Calculated properties

formula & symmetry & system & functional & result \\
\hline
PtNiSi2 & Pmn21 & Pm order with 100% unlike pairs & PBE & N(E) within ~0.4 eV of E$_F$ 0.300 states/eV per atom; configurational energy (Pmc21 ordering taken as zero) 12.90 meV per atom \\
GaAl$_2$BP$_4$ & #156 & - & PET-MAD-S 1.6 (machine-learned potential) & average volume per atom 18.3 Å^3/atom \\
Ga$_2$TeS & #46 & (001) biaxial strain, ε = -1.5% & PET-OMat-S (machine-learned potential) & average volume per atom 26.8 Å^3/atom \\
KLaCo2O6 & P4/mmm & - & MACE-MPA-0 (machine-learned potential) & average volume per atom 11.5 Å^3/atom \\